Calculated properties

Formula  Space group  System  Method  Remark  Work function [eV]
CoHfScZn(110)  P4mm  9.0 Å thick layer  r²SCAN  -  3.97
HfIr$_2$Sc(100)  I4/mmm  8.8 Å thick layer  HSE06  -  4.28
Ca$_2$InZn$_3$(010)  Cm  9.1 Å thick layer  HSEsol  -  3.64
CuIn5  I4/mcm  (100) surface, 3.5 Å film  HSE06  doubtful  3.98